Computed values

Within LDA (VWN), the (111) surface of Cu (Fm-3m) (4.1 Å film) is found to have a density of states N(E) averaged over approximately EF ± 0.2 eV of 0.351 states/eV per atom.
A (110) film of ScS (thickness ≈ 11 Å) was studied in DFT-PBE, where its density of states N(E) averaged over approximately EF ± 0.2 eV equals 0.475 states/eV per atom.
The (110) surface of TiWSi4 (F222) (8.1 Å film) was studied in DFT-PBEsol, where its density of states N(E) averaged over approximately EF ± 0.2 eV equals 0.509 states/eV per atom.
fcc La (Fm-3m) was studied in DFT-PBEsol, where its density of states N(E) averaged over approximately EF ± 0.2 eV equals 1.774 states/eV per atom and its avg. Fermi velocity vF equals 4.563 10⁵ m/s.
Within DFT-PBEsol, the (100) surface of CoCuAl2 (Pmn21) (4.1 Å film) is found to have a density of states N(E) averaged over approximately EF ± 0.2 eV of 0.638 states/eV per atom.
The (111) surface of L12 AuAg3 (Pm-3m) (9.6 Å film) was studied in DFT-PBE (remark: doubtful), where its density of states N(E) averaged over approximately EF ± 0.2 eV equals 0.236 states/eV per atom.
Within PBE+rVV10L, Ga₂CdPdSr (#129) (remark: doubtful) is found to have a density of states N(E) averaged over approximately EF ± 0.2 eV of 0.494 states/eV per atom.
A (110) slab of B2 AlRh (#221) (17.0 Å slab) was studied in DFT-PBEsol, where its density of states N(E) averaged over approximately EF ± 0.2 eV equals 0.305 states/eV per atom.
PdNiSi (P-62m) was studied in DFT-PBE, where its density of states N(E) averaged over approximately EF ± 0.2 eV equals 0.253 states/eV per atom.
Within DFT-PBEsol, a (110) slab of NiCoFe₂ (#123) (6.1 Å slab) is found to have a density of states N(E) averaged over approximately EF ± 0.2 eV of 0.911 states/eV per atom, a spin polarisation near the Fermi level of -58.81 % and a maximum site-projected spin moment of 2.880 Bohr magnetons.
A sheet of NbS₂ (#186) (number of layers: 1) was studied in DFT (LDA), where its density of states N(E) averaged over approximately EF ± 0.2 eV equals 0.586 states/eV per atom.
Within DFT-PBEsol, NiPtV (#44) is found to have a density of states N(E) averaged over approximately EF ± 0.2 eV of 0.832 states/eV per atom and an avg. Fermi velocity vF of 3.480 10⁵ m/s.
Within PBE+D3(BJ), a sheet of MoHfW₂S₄Se₄ (#6) (2-layer stack) is found to have a density of states N(E) averaged over approximately EF ± 0.2 eV of 0.383 states/eV per atom.
Within DFT-PBE, MoFeGe₂ (#4) is found to have a density of states N(E) averaged over approximately EF ± 0.2 eV of 0.769 states/eV per atom, a spin polarisation near the Fermi level of -36.05 % and a maximum site-projected spin moment of 1.852 Bohr magnetons.
Within DFT-PBEsol, a (100) slab of NiCoGeSi (#4) (13.5 Å slab) is found to have a density of states N(E) averaged over approximately EF ± 0.2 eV of 0.431 states/eV per atom.
GaLu₂Mg (#225) was studied in SCAN, where its density of states N(E) averaged over approximately EF ± 0.2 eV equals 0.585 states/eV per atom and its avg. Fermi velocity vF equals 4.092 10⁵ m/s.
Within DFT-r2SCAN, a (100) slab of Al₂CuCoRu₂ (#65) (4.1 Å slab) is found to have a density of states N(E) averaged over approximately EF ± 0.2 eV of 0.735 states/eV per atom, a spin polarisation near the Fermi level of -35.75 % and a maximum site-projected spin moment of 1.781 Bohr magnetons.
A (112̄0) slab of NbZrCN (#160) (8.0 Å slab) was studied in DFT-r2SCAN (remark: doubtful), where its density of states N(E) averaged over approximately EF ± 0.2 eV equals 0.359 states/eV per atom.
IrLaGe₃ (#107) was studied in DFT-r2SCAN, where its density of states N(E) averaged over approximately EF ± 0.2 eV equals 0.288 states/eV per atom.
Within DFT-r2SCAN, a (0001) slab of SnMn₃ (#194) (4.2 Å slab) is found to have a density of states N(E) averaged over approximately EF ± 0.2 eV of 0.809 states/eV per atom, a spin polarisation near the Fermi level of -40.64 % and a maximum site-projected spin moment of 3.506 Bohr magnetons.
A (111) slab of Cd₃Nb (#221) (4.9 Å slab) was studied in BLYP, where its density of states N(E) averaged over approximately EF ± 0.2 eV equals 1.070 states/eV per atom.
A (100) slab of Ni₃Fe₂ (#12) (10.6 Å slab) was studied in DFT (LDA), where its density of states N(E) averaged over approximately EF ± 0.2 eV equals 1.131 states/eV per atom, its spin polarisation near the Fermi level equals -47.49 % and its maximum site-projected spin moment equals 2.756 Bohr magnetons.
Within DFT (LDA), a (111) slab of antifluorite Ir₂P (19.4 Å slab) is found to have a density of states N(E) averaged over approximately EF ± 0.2 eV of 0.376 states/eV per atom.
Within DFT (LDA), the (001) surface of HfZr2N3 (I4/mmm) (20.6 Å film) is found to have a density of states N(E) averaged over approximately EF ± 0.2 eV of 0.346 states/eV per atom.
A (110) slab of SnAgNi₂ (#225) (8.6 Å slab) was studied in optB88-vdW, where its density of states N(E) averaged over approximately EF ± 0.2 eV equals 0.627 states/eV per atom.
The (110) surface of Mg2AgZn (Fm-3m) (9.4 Å film) was studied in DFT-r2SCAN, where its density of states N(E) averaged over approximately EF ± 0.2 eV equals 0.336 states/eV per atom.
Within DFT-PBE, a (001) film of Si2C3 (about 8 Å thick, with Sn for the outermost Si) is found to have a density of states N(E) averaged over approximately EF ± 0.2 eV of 0.192 states/eV per atom.
Within DFT-PBE, orthorhombic WP is found to have a density of states N(E) averaged over approximately EF ± 0.2 eV of 0.411 states/eV per atom.
A (001) slab of Nb₂CN (#59) (18.8 Å slab) was studied in DFT-PBE, where its density of states N(E) averaged over approximately EF ± 0.2 eV equals 0.411 states/eV per atom.
A sheet of SnZrTe₄ (#10) (2-layer stack) was studied in RPBE (remark: doubtful), where its density of states N(E) averaged over approximately EF ± 0.2 eV equals 0.326 states/eV per atom.
A (001) film of FeCo3 (about 8 Å thick ({111} on the underlying cubic axes), with Mn for the outermost Fe) was studied in DFT-PBEsol, where its density of states N(E) averaged over approximately EF ± 0.2 eV equals 1.284 states/eV per atom, its spin polarisation near the Fermi level equals -33.08 % and its maximum site-projected spin moment equals 2.833 Bohr magnetons.
A (112̄0) slab of WNb₂CN₂ (#156) (5.9 Å slab) was studied in DFT-r2SCAN, where its density of states N(E) averaged over approximately EF ± 0.2 eV equals 0.573 states/eV per atom.